Computed values

[PBE] R-Nb2O5(100), slab thickness = 19.5 Å: mean distance to the nearest neighbour = 1.865 Å, distance between the film's outermost nuclei = 17.57 Å, shortest distance between two atoms = 1.783 Å
[PBE+D3(BJ)] ordered SnS1.5Se0.5 [Pmn21], two-dimensional (2D) nanosheet, layer count 1: mean distance to the nearest neighbour = 2.606 Å, height between the outermost atoms = 3.118 Å, lattice constant a = 3.705 Å, lattice constant b = 6.408 Å
[PBE] Rh3Ni2 intermetallic [C2/m], (100) surface, slab thickness = 11.3 Å: mean distance to the nearest neighbour = 2.547 Å, distance between the film's outermost nuclei = 10.21 Å, shortest distance between two atoms = 2.506 Å
[PBEsol] AgAuPdSn intermetallic [Pmn21], (100) surface, slab thickness = 9.4 Å: mean distance to the nearest neighbour = 2.809 Å, distance between the film's outermost nuclei = 7.247 Å, shortest distance between two atoms = 2.744 Å
[LDA] gadolinium antimonide GdSb, (001) thin film, thickness ≈ 9 Å, Y substituted for the outermost Gd: mean distance to the nearest neighbour = 3.006 Å, height between the outermost atoms = 6.258 Å, distance from a replaced site to the nearest atom of the rest of the film = 2.948 Å
[PBEsol] LaCuOTe [P4/nmm], (100) surface, 10.3 Å film: mean distance to the nearest neighbour = 2.415 Å, distance between the film's outermost nuclei = 8.692 Å, shortest distance between two atoms = 2.215 Å
[PBE] TiAl4, (001) film, about 10 Å thick ({310} on the underlying cubic axes), with Ni for the outermost Al: mean distance to the nearest neighbour = 2.521 Å, height between the outermost atoms = 7.803 Å, distance from a replaced site to the nearest atom of the rest of the film = 2.430 Å
[PBEsol] ordered Zr0.5Ti0.5N(11-20) [R-3m], slab thickness = 6.2 Å: mean distance to the nearest neighbour = 2.038 Å, distance between the film's outermost nuclei = 4.556 Å, shortest distance between two atoms = 1.952 Å
[PBEsol] platinum silicide Pt2Si [I4/mmm], (100) surface, slab thickness = 11.8 Å: mean distance to the nearest neighbour = 2.437 Å, distance between the film's outermost nuclei = 9.951 Å, shortest distance between two atoms = 2.402 Å
[PBEsol] ordered Sb2Te2.5Se0.5, two-dimensional (2D) nanosheet: mean distance to the nearest neighbour = 2.857 Å, height between the outermost atoms = 6.498 Å, lattice constant a = 4.187 Å, lattice constant b = 10.15 Å, mean distance from Se to its 3 nearest neighbours = 2.866 Å, mean distance from Te to its 3 nearest neighbours = 2.980 Å
[PBE] iron cobalt boride FeCoB2 [Pmc21], (010) surface, slab thickness = 11.8 Å: mean distance to the nearest neighbour = 1.928 Å, distance between the film's outermost nuclei = 10.78 Å, shortest distance between two atoms = 1.678 Å
[PBE] NiAgCu2Al2 [P4mm], (110) surface, 8.6 Å film: mean distance to the nearest neighbour = 2.522 Å, distance between the film's outermost nuclei = 6.832 Å, shortest distance between two atoms = 2.417 Å
[PBEsol] ordered PtGe0.5Si0.5(010) [P21/m], slab thickness = 7.3 Å: mean distance to the nearest neighbour = 2.394 Å, distance between the film's outermost nuclei = 5.876 Å, shortest distance between two atoms = 2.346 Å
[r2SCAN] omega-phase Zr(0001), slab thickness = 8.3 Å: mean distance to the nearest neighbour = 2.983 Å, distance between the film's outermost nuclei = 5.946 Å, shortest distance between two atoms = 2.909 Å
[PBEsol] NiCu [Pm-3m], (110) surface, 7.9 Å film: mean distance to the nearest neighbour = 2.410 Å, distance between the film's outermost nuclei = 6.333 Å, shortest distance between two atoms = 2.406 Å
[PBEsol] LiAu3, (111) film, about 9 Å thick, with Hg for the outermost Au: mean distance to the nearest neighbour = 2.779 Å, height between the outermost atoms = 7.577 Å, distance from a replaced site to the nearest atom of the rest of the film = 2.841 Å
[PBE] L1₀-ordered AuAg(110), slab thickness = 8.2 Å: mean distance to the nearest neighbour = 2.902 Å, distance between the film's outermost nuclei = 6.253 Å
[PBE] Fe2CoPt intermetallic [Immm], (010) surface, slab thickness = 6.4 Å: mean distance to the nearest neighbour = 2.477 Å, distance between the film's outermost nuclei = 4.216 Å, shortest distance between two atoms = 2.447 Å
[PBEsol] ordered Sr0.5Ca0.5O(11-20) [P-6m2], slab thickness = 6.8 Å: mean distance to the nearest neighbour = 2.272 Å, distance between the film's outermost nuclei = 5.377 Å, shortest distance between two atoms = 2.208 Å
[LDA] strontium silver silicide SrAg2Si2 [I4/mmm], (100) surface, slab thickness = 8.6 Å: mean distance to the nearest neighbour = 2.580 Å, distance between the film's outermost nuclei = 6.612 Å, shortest distance between two atoms = 2.311 Å
[PBEsol] ordered In0.4Ga0.6As(11-20) [R3m], slab thickness = 4.1 Å: mean distance to the nearest neighbour = 2.458 Å, distance between the film's outermost nuclei = 2.896 Å, shortest distance between two atoms = 2.396 Å
[PBEsol] tetragonal GeO2(100), slab thickness = 17.7 Å: mean distance to the nearest neighbour = 1.869 Å, distance between the film's outermost nuclei = 17.46 Å, shortest distance between two atoms = 1.822 Å
[PBEsol] ordered InP0.8Sb0.2(100) [I-4m2], slab thickness = 8.5 Å: mean distance to the nearest neighbour = 2.554 Å, distance between the film's outermost nuclei = 7.642 Å, shortest distance between two atoms = 2.506 Å
[PBEsol] alpha-Fe(110), slab thickness = 9.9 Å: mean distance to the nearest neighbour = 2.405 Å, distance between the film's outermost nuclei = 7.852 Å, shortest distance between two atoms = 2.404 Å